First-principles data

At the r²SCAN level, Zn2GeSiN4 (space group P2_1, #4) shows a lattice parameter a of 5.346 Å, a length of lattice vector b of 5.101 Å, a c-axis length of 6.350 Å, a mass density of 5.515 g/cm³, an average nearest-neighbour interatomic distance of 1.840 Å and a β (conventional cell) of 90.26 °. At the optB88-vdW level, a 2D sheet of Bi2OS2 (space group P4/nmm, #129) (2L) shows an IP of 5.28 eV. At the PET-OMat-S (machine-learned potential) level, a neutral Li vacancy (11-fold site) in Li2Si (space group R-3m) (24-atom cell, Si-rich) shows a formation energy E_f of 0.77 eV. Measurements on SnO2 (P42/mnm) find an electron mass of 0.3 m_e (density-of-states). At the DFT-LDA level, SnO2 (space group P3221) shows an electron effective mass m* of 0.25 m_e. According to HSE06@PBE, a (010) film of HfZrO4 (about 10 Å thick (on the ordered crystal's own axes)) has an electron affinity (EA) of 3.01 eV. At the WC level, a (010)-oriented CoPd2Ni3 surface (space group Amm2, #38) (film 3.7 angstroms in thickness) (remark: doubtful: it includes the strain energy of another functional's geometry) shows a surface energy γ of 2.44 J/m². According to GGA-PBE, MnCoPtNi (space group Imma, #74) has a mean density of states in a window of roughly ±0.4 eV centred on E_F of 1.128 states/eV per atom, a spin polarization around the Fermi energy of -4.77 % and a maximum local spin moment of 2.982 μ_B. According to GGA-PBE, YInSiGeO7 (space group P1, #1) has an average bond length from Ge to its 4 closest atoms of 1.766 Å. According to GGA-PBE, a neutral O vacancy (5-fold site) in Rb3NbO8 (space group I-42m) (24-atom cell) has a mean outward relaxation of the nearest neighbours around the defect of -0.630 Å and a largest displacement magnitude among host-lattice atoms of 0.633 Å. According to PBE+D3(BJ), a 2D sheet of α-platinum dioxide (space group P-3m1, #164) (5L) has an average nearest-neighbour interatomic distance of 2.045 Å, a geometric thickness (center to center of the outermost atoms) of 18.70 Å and an average layer-to-layer distance of 4.200 Å. According to PW91, the (110) surface of Hf2Pd (space group I4/mmm) (11.5 Å film) has a mean density of states in a window of roughly ±0.2 eV centred on E_F of 0.785 states/eV per atom. At the GGA-PBEsol level, ScGe2TaO8 (space group I-4, #82) shows a computed VBM–CBM gap of 3.46 eV. According to PBEsol+D3(BJ), a (001)-oriented Cs3HF2 surface (space group Immm, #71) (film 6.4 angstroms in thickness) has an electron affinity (EA) of 0.80 eV. According to GGA-PBE, a substitutional P impurity at the O site in magnesium oxide (MgO) (space group R-3m, #166) (doped at 1 in 16, biaxially strained by -2.4% in the (111) plane) has an energy of substitution of 10.24 eV. At the GGA-PBEsol level, a (001)-oriented NaO3Br surface (space group P2_13, #198) (film 6.7 angstroms in thickness) shows a computed lowest direct bandgap of 4.388 eV. At the PBE+D3(BJ) level, a 2D sheet of monoclinic indium monoselenide (1L) shows an electron effective mass m* of 0.33 m_e. According to DFT-LDA, the neutral Si vacancy (next to 2 Co, 1 Pd, 1 Ru and 6 Si) in RuCoPd2Si8 (space group P2/m, #10) (24 atoms/cell) has a mean outward relaxation of the nearest neighbours around the defect of -0.008 Å and a largest displacement magnitude among host-lattice atoms of 0.161 Å. According to PET-OMAD-S (machine-learned potential), ordered In0.25Ga0.75Sb (space group Amm2, #38) has a G_Hill of 24.79 GPa, a VRH Young's modulus of 63.29 GPa, a Poisson's ratio (Voigt–Reuss–Hill average) of 0.277 and a H_V (empirical estimate) of 3.743 GPa. As measured, the (110) surface of InP (F-43m) has a surface energy of 0.86 J/m² (single crystal, (110) face, indentation bend fracture). According to GGA-PBEsol, a (110)-oriented cubic indium phosphide surface (space group F-43m, #216) (film 18.7 angstroms in thickness) has a surface energy γ of 0.68 J/m². Experimentally, SiO2 (amorphous) has an ionisation energy of 9.4 eV. At the HSE06@PBE level, a (100)-oriented alpha-cristobalite silica surface (film 4.9 angstroms in thickness) shows an IP of 9.91 eV. Measurements on In0.5Al0.5N (alloy, wurtzite, P63mc) find an optical gap of 2.56 eV (film, sputtered on sapphire, degenerate n-type 10^20-10^21 cm-3, Burstein-Moss shifted). According to HSE06@PBE, a (100)-oriented ordered In0.5Al0.5N surface (space group Pmn2_1, #31) (film 4.9 angstroms in thickness) has a computed VBM–CBM gap of 1.85 eV. According to RPBE, a neutral P-on-In antisite (site 2 of 3) in In3Ga3PAs5 (space group R3) (24-atom cell, from the pure elements) (remark: doubtful: it includes the strain energy of another functional's geometry) has a formation energy E_f of 1.55 eV. According to r²SCAN, the neutral Al vacancy (next to 6 Al and 6 Ni) in Ni2Al5 (space group P6_3/mmc, #194) (in the nickel-rich limit, using a cell of 28 atoms) has a formation energy E_f of 0.37 eV. At the SCAN level, ordered Sr0.75Ca0.25Si2 (space group C222, #21) (remark: doubtful: it includes the strain energy of another functional's geometry) shows a ΔH_mix relative to SrSi2 (I41/amd) and CaSi2 (I41/amd) of 5.030 meV/atom. At the GGA-PBE level, the (10-10) surface of NaLi2H3 (space group P-3m1) (13.1 Å film) shows a computed VBM–CBM gap of 2.90 eV. At the SevenNet-l3i5 (machine-learned potential) level, a substitutional Ge impurity at the Sb site (next to 2 Ga and 2 In) in InGa2AlSb4 (space group Pmm2, #25) (on 1 of 16 sublattice sites) shows an energy of substitution of 0.21 eV. At the HSE06@PBE level, MoSSe (space group Cm, #8) shows a computed lowest direct bandgap of 1.886 eV. According to revPBE, the neutral Ti self-interstitial in Pb2TiTaO6 (space group P4/mmm, #123) (30-atom cell, chemical potentials of the pure elements) (remark: doubtful: it includes the strain energy of another functional's geometry) has a formation energy E_f of 3.52 eV. At the SevenNet-l3i5 (machine-learned potential) level, In2Ga2SbP3 (space group R3m) (remark: doubtful: the cell is unstable against strain in DFT) shows an elastic constant C44 of 26.99 GPa, a Poisson's ratio (Voigt–Reuss–Hill average) of 0.266, a H_V (empirical estimate) of 4.702 GPa, a longitudinal wave speed c_L in a polycrystal of 4.554 km/s, a transverse acoustic velocity v_T in polycrystalline form of 2.572 km/s and a Debye temperature from elastic wave velocities of 288.4 K. According to PBE+D3(BJ), TiSn2S6 (space group C2/m, #12) has an average layer-to-layer distance of 5.721 Å. Experimentally, SnSb2Te4 (R-3m) has a = 4.296, c = 41.546 Å (trigonal, XRD) and a density of 6.493 g/cm³ (trigonal, calculated from lattice parameters). According to rVV10, SnSb2Te4 (space group R-3m) has a lattice parameter a of 4.438 Å, a c-axis length of 41.95 Å, a mass density of 6.075 g/cm³, an average nearest-neighbour interatomic distance of 3.123 Å and an average layer-to-layer distance of 13.98 Å. At the PBE+D3(BJ) level, a sheet of TiS2 (space group P63/mmc) (2 layers) shows an electron affinity (EA) of 6.12 eV.